First-principles data

| Compound | Case | Theory | Remark | Result |
|---|---|---|---|---|
| aqueous-phase Sn–O bond scission in the SnO2 cluster model Sn(OH)3-OSn(OH)3 by HO2⁻ without O–O cleavage in the anion | 3 further explicit waters, etchant at 1 mol/L, a path on which the metal first binds the new group | ωB97M-V/C-PCM//B3LYP-D4 | this method missed its lab check; no saddle was found, so a constrained structure stands in for it; includes the metal's uptake of water; the metal may hold too few waters; forms with a further bridge, which can be much lower, were left out | ΔG(TS3, Sn–O cleavage) vs. separated reactants at 25 °C -124.2 kJ/mol |
| the aqueous cleavage of the Ga-As bond of Ga(OH)2(H2O)-AsH2 (a cluster model of GaAs) by HF | 4 further explicit waters, etchant at 1 mol/L, a path on which the metal first binds the new group | r2SCAN-D4/SMD//B3LYP-D4 | this method missed its lab check; in ωB97M-V/SMD it lies below a neighboring minimum, so is no barrier from that side; includes the metal's uptake of water; the metal may hold too few waters | ΔG(TS3, Ga–As cleavage) vs. separated reactants at 25 °C -5.2 kJ/mol |
| pure-water hydrolysis of Si-O in Si(C6H5)(OH)2-OSiH3, a cluster model of a low-κ film or a silane monolayer | 3 further explicit waters, in pure water, associative path | r2SCAN-D4/SMD//B3LYP-D4 | this method missed its lab check; in ωB97M-V/SMD it lies below a neighboring minimum, so is no barrier from that side | ΔG(TS3, Si–O cleavage + H transfer) vs. separated reactants at 25 °C 70.3 kJ/mol |
| acid hydrolysis of the Si–N bond in the silicon nitride cluster model Si(NH2)2(OH)-NHSiH3 by H3O⁺ in aqueous solution | 2 further explicit waters, etchant at 1 mol/L, associative path | r2SCAN-D4/SMD//B3LYP-D4 | this method missed its lab check; in ωB97M-V/SMD it lies below a neighboring minimum, so is no barrier from that side | Gibbs free energy of TS3 (Si-O bond formation) relative to the separated reactants at 25 °C -43.7 kJ/mol |